First-principles data

crystal	symmetry	method	remark	electron effective mass [mₑ]	measured
zirconium dioxide (ZrO2)	Pnma, No. 62	DFT (PBEsol)	-	0.74	-
Sc5Al3N8	P-6m2	r2SCAN meta-GGA	-	0.61	-
Cu6S2HCl	C2, No. 5	PBE+D4	doubtful	0.36	-
zinc-blende gallium(III) phosphide	F-43m, No. 216	GLLB-SC	doubtful	0.31	electron mass 0.25 m_e (n-type, cyclotron mass, B along [100], pulsed-field cyclotron resonance)